[r2SCAN meta-GGA] hexagonal AuCaSi (space group P-6m2) (remark: metallic, and in good metals electrons carry most of the heat): bulk over shear modulus = 2.11, longitudinal sound speed = 4.09 km/s, transverse sound speed = 2.20 km/s, mean sound speed = 2.46 km/s, Debye temperature = 262 K, minimum lattice thermal conductivity = 0.60 W/(m K)
[r2SCAN meta-GGA] rhombohedral AgPd2RhBa6 (space group R3): magnetisation = 0.013 T, spin polarisation at Fermi level = -32 %
[r2SCAN+rVV10] Rb2PbCl2F4 (space group I4/mmm): field gradient Vzz (Cl) = 17.5 ×10²¹ V/m², field gradient's asymmetry (Cl) = 0.00, quadrupole coupling size (Cl) = 34.5 MHz, highest NQR line (Cl) = 17.3 MHz, field gradient Vzz (F) = 12.7 ×10²¹ V/m², field gradient's asymmetry (F) = 0.03
[r2SCAN meta-GGA] orthorhombic In2Zr3Sc3 (space group Pmmm): plasma frequency = 2.16 eV, rms Fermi velocity = 2.38 ×10⁵ m/s, resistivity times mean free path = 27.5 ×10⁻¹⁶ Ω m², lowest plasma frequency = 1.69 eV, highest plasma frequency = 2.41 eV, resistivity times mean free path along best axis = 21.9 ×10⁻¹⁶ Ω m²
[r2SCAN meta-GGA] orthorhombic W3BC (space group Cmcm): energy of formation = -0.15 eV per atom
[r2SCAN+U] monoclinic Ti2MnF9 (space group C2/m): log moment slope with log volume = 0.03, hydrostatic bulk modulus = 89.9 GPa
[r2SCAN meta-GGA] Sr2Rh2Ga3 (space group C2/m): bulk modulus = 74 GPa
[r2SCAN+rVV10] tetragonal Sr8P5Br (space group I-4): electron mass (in the ab plane) = 1.9 m_e, electron mass (along c) = 0.28 m_e
[r2SCAN+rVV10] hexagonal Bi2FeTb6 (space group P-62m): field gradient Vzz (Fe) = 2.25 ×10²¹ V/m², field gradient's asymmetry (Fe) = 0.21, field gradient Vzz (Bi) = -4.86 ×10²¹ V/m², field gradient's asymmetry (Bi) = 0.47, quadrupole coupling size (Bi) = 49.6 MHz, highest NQR line (Bi) = 8.12 MHz
[r2SCAN+rVV10] monoclinic Pr2LaTl3Te6 (space group C2/m): mean electron mass = 0.63 electron masses
[r2SCAN meta-GGA] tetragonal Ga5Ti2Zr (space group I4/mmm): shear modulus = 77.7 GPa, Young's modulus = 191 GPa, Poisson ratio = 0.23, density = 6.85 g/cm³, hydrostatic bulk modulus = 116 GPa, universal anisotropy index = 0.12
[r2SCAN meta-GGA] Y4Cu2S (space group C2/m): shear modulus = 29.5 GPa, Young's modulus = 77.5 GPa, Poisson ratio = 0.31, density = 5.15 g/cm³, hydrostatic bulk modulus = 68.8 GPa, universal anisotropy index = 0.48
[r2SCAN meta-GGA] orthorhombic PtNiFe6 (space group Cmmm): states at Fermi level with spin-orbit coupling = 0.56 per eV per atom, cohesive energy with spin-orbit coupling = 4.77 eV/atom
[r2SCAN meta-GGA] orthorhombic In4IrEu (space group Cmcm): bulk modulus = 69 GPa
[r2SCAN meta-GGA] ZrNb2Ga2 (space group P4/mbm): electrons per atom (filled shells, Ga 4p) = 2.3, band centre from the Fermi level (filled shells, Ga 4p) = -2.52 eV
[r2SCAN meta-GGA] monoclinic Ni7Mg3As4 (space group C2/m): states at the Fermi level per eV per atom of its element (Ni 3d) = 0.69, states at the Fermi level per eV per atom of its element (As 4s) = 0.037, states at the Fermi level per eV per atom of its element (As 4p) = 0.47
[r2SCAN meta-GGA] monoclinic Au5Pt (space group C2/m): elastic constant (C11) = 221 GPa, elastic constant (C12) = 150 GPa, elastic constant (C13) = 152 GPa, elastic constant (C22) = 180 GPa, elastic constant (C23) = 162 GPa, elastic constant (C33) = 201 GPa
[r2SCAN meta-GGA] hexagonal PtSc6Se2 (space group P-62m): reflectance (450 nm) = 36 %, reflectance (550 nm) = 54 %, reflectance (633 nm) = 58 %, reflectance (650 nm) = 59 %
[r2SCAN meta-GGA] tetragonal Pt14WNb (space group P4/mmm): interband ε2 (3 eV) = 19, interband ε2 (5 eV) = 6.3
[r2SCAN+rVV10] monoclinic Ac4N2Te2Se (space group C2/m): distance to the next valence band = 0.31 eV
[r2SCAN+rVV10] triclinic MnSb2F12 (space group P-1), 121Sb Mössbauer effect: isomer shift against InSb (Sb) = 9.64 mm/s, quadrupole coupling (Sb) = -2.49 mm/s, field gradient Vzz (Sb) = 5.68 ×10²¹ V/m², field gradient's asymmetry (Sb) = 0.24
[r2SCAN meta-GGA] monoclinic Ga3Cu2Ca4 (space group C2/m): permittivity at 633 nm (ε1) = -11, permittivity at 633 nm (ε2) = 13
[r2SCAN meta-GGA] cubic cesium magnesium ferrocyanide (space group Fm-3m): electrons per atom (filled shells, Cs 5p) = 6.0, band centre from the valence band top (filled shells, Cs 5p) = -7.74 eV, electrons per atom (filled shells, Fe 3d) = 6.8, band centre from the valence band top (filled shells, Fe 3d) = -1.45 eV, electrons per atom (filled shells, C 2p) = 2.5, band centre from the valence band top (filled shells, C 2p) = -3.92 eV
[r2SCAN meta-GGA] MgAgZn (space group Immm): width of hyperbolic range = 0.00 eV, mean interband ε2 from 800 to 2500 nm = 43